TaVO4 in Cmmm
functional: PBEsol
density of states N(E) averaged over approximately EF ± 0.4 eV: 0.499 states/eV per atom
DOS spin polarization near EF: 91.29 %
maximum local spin moment: 1.735 μ_B

(010) ordered In0.5Ga0.5N surface in Cm, slab thickness = 6.8 Å
functional: r²SCAN
ionisation energy: 5.7 eV

PtGeO3 in Cc
functional: PBEsol
calculated energy gap: 0.4 eV

mercury selenide, (110) film, thickness ~9 Å, Te replacing the outermost Se atoms
functional: HSE06
CBM depth below vacuum: 4.1 eV

ordered Mg0.5Cd0.5S0.5Se0.5 in P3m1
functional: SCAN
remark: doubtful: it includes the strain energy of another functional's geometry
ΔEf: -1.1 eV per atom

SrPtSi in P213, (001) surface, 9.8 Å film
functional: PBE
vacuum work function: 3.3 eV

SnTiSrBaO6 in I-4
functional: PBEsol
static dielectric constant ε0: 43

(100) FeNi3 surface in I4/mmm, slab thickness = 7.1 Å
functional: EAM (force field)
surface formation energy: 1.8 J m-2